Computed values

rev-vdW-DF2//r2SCAN+rVV10 run on bare Ru(0001), reaction EtI → C2H4* + I* + H* (in which further bonds part too; EtI = iodoethane), 1.01 nm² cell (remark: not checked against measurements; other bonds change too) finished: reaction energy before product desorption, relative to the separated reactants, with the surface annealed = -3.39 eV
rev-vdW-DF2//r2SCAN+rVV10 run on Si(110):F with one F per top Si, etch step (*Si)(*SiF)2SiF + F(g) → (*SiF)2SiF2 + *Si• (F• breaking the Si-Si back bond), lateral cell area of 1.25 nm² (remark: not checked against measurements) finished: reaction energy with the separated reactants as the zero of energy = -3.67 eV
r2SCAN+rVV10 run on pristine Mo(110) surface, reaction SiH2* → SiH* + H* (further dissociation; following SiH4 → SiH3* + H* and then SiH3* → SiH2* + H*; the grafted Si is bonded to four Mo of the surface), 1.12 nm² slab cell (remark: not checked against measurements) finished: reaction energy = -0.19 eV, ΔE to the best-site product found = -0.44 eV
optB88-vdW//r2SCAN+rVV10 run on amorphous HfO2 surface with an OH density of 6.7 nm⁻², reaction Hf(NMe2)4 → HfC8H24N4(H)* (in which the surface's O-H bond parts, with what it took from the surface in brackets; Hf(NMe2)4 = tetrakis(dimethylamido)hafnium) at a full inhibitor layer of hexanethiol (bound by HexSH + OH* → C6H13S* + H2O; 4.2 per nm²), lateral cell area: 1.19 nm² (remark: not checked against measurements; one patch of a glass that a learned potential made; other bonds change too) finished: ΔE, separated reactants → adsorbed products = -0.59 eV
HSE06-D3(BJ)//r2SCAN+rVV10 run on model native oxide of Cu: Cu2O(100), bridging OH coverage 5.6 per nm², reaction HfCl4 → HfCl3* + Cl* at a full inhibitor layer of (dimethylamino)trimethylsilane (bound by SiMe3(NMe2) + H* → SiC3H9* + C2H7N; 2.8 per nm²), less one molecule per cell,, lateral cell area: 1.43 nm² (remark: not checked against measurements) finished: ΔE, separated reactants → adsorbed products = -2.10 eV
ωB97M-V//r2SCAN+rVV10 run on hydroxylated monoclinic ZrO2 (-111) surface with a bridging OH density of 4.5 nm⁻², reaction [C4H9S]* + Hf(NMe2)4 → NMe2* + [C4H9S]Hf(NMe2)3 (Hf(NMe2)4 = tetrakis(dimethylamido)hafnium) at a full inhibitor layer of butanethiol (bound by BuSH + OH* → C4H9S* + H2O; 3.0 per nm²), lateral cell area: 1.33 nm² (remark: not checked against measurements; in the adsorbed product the ligand only bridges to the surface) finished: ΔE, separated reactants → adsorbed products = -1.02 eV
rev-vdW-DF2 run on CHCHCHCHCH* formation from adsorbed cyclopentadienyl on Ni(111) (remark: not checked against measurements) finished: surface reaction energy ΔE, each adsorbate in its own cell = 0.52 eV
optB88-vdW//r2SCAN+rVV10 run on SiO2 (amorphous, dried, strained exposed Si, 1.4 free OH/nm²), reaction Si2H6 → SiH2(SiH3)* + H* (opening one of the surface's Si-O bonds), lateral cell area: 1.45 nm² (remark: not checked against measurements; one patch of a glass that a learned potential made; the slab has a lower form) finished: ΔE, separated reactants → adsorbed products = -1.74 eV
rev-vdW-DF2 run on dissociation of adsorbed PH2 into adsorbed PH and adsorbed H on the Ru/Si-terminated (110) surface of CsCl-type RuSi (remark: not checked against measurements) finished: surface reaction energy ΔE, each adsorbate in its own cell = 0.27 eV
r2SCAN on r2SCAN+rVV10 geometries run on a-HfAl2O5, reaction Al-O + NH3 → Al-NH2 + H-O of one molecule with one Al-O bond, minimum encountered when sampling such bonds (remark: the same calculation in r2SCAN+rVV10 missed its lab check on reaction energies; a learned potential made the glass; the search is unsure in glasses with a metal; includes a lasting rearrangement of the glass) finished: ΔrE relative to the infinitely separated molecule and glass, negative if exoergic = 0.20 eV
r2SCAN+rVV10//rev-vdW-DF2 run on the reaction Al(CH3CH(CH2)CH3)2F* → Al(CH3CH(CH2)CH3)F* + CH3CH(CH2)CH3* on Al-terminated γ-TiAl(110) (remark: this method puts whole depositions too far uphill; the slab's lower magnetic state isn't used) finished: surface reaction energy ΔE, each adsorbate in its own cell = 0.09 eV
optB88-vdW//rev-vdW-DF2 run on the reaction cyclo[CCCHCHCH]* → CCHCHCHC* on Si-terminated Mo3Si(110) (remark: not checked against measurements) finished: surface reaction energy ΔE, each adsorbate in its own cell = 0.17 eV
PBE0-D3(BJ) on r2SCAN+rVV10 geometries run on amorphous Si3N4, reaction Si-N + H2S → Si-SH + H-N of one molecule with one Si-N bond, lowest found in a search over such bonds (remark: the same calculation in r2SCAN+rVV10 missed its lab check on reaction energies; a learned potential made the glass; the attacked bond doesn't fully break) finished: ΔrE relative to the infinitely separated molecule and glass, negative if exoergic = -0.11 eV
r2SCAN+rVV10//rev-vdW-DF2 run on the reaction AlH(CH2CHCH2)* → AlH* + CH2CHCH2* on Al/Ni-terminated NiAl(110) (remark: this method puts whole depositions too far uphill) finished: surface reaction energy ΔE, each adsorbate in its own cell = 0.36 eV
rev-vdW-DF2 run on SiFI_ad → SiF_ad + I_ad on TiSi2(021) (C49 phase, Si termination, axes b > c > a) (remark: not checked against measurements) finished: surface reaction energy ΔE, each adsorbate in its own cell = -0.76 eV
optB88-vdW//r2SCAN+rVV10 run on bare Cu(111), reaction SiMe2(C2H4CF3)(NMe2) → SiMe2(C2H4CF3)* + NMe2* (SiMe2(C2H4CF3)(NMe2) = (dimethylamino)dimethyl(3,3,3-trifluoropropyl)silane), 0.88 nm² cell (remark: not checked against measurements) finished: ΔE, separated reactants → adsorbed products = -0.29 eV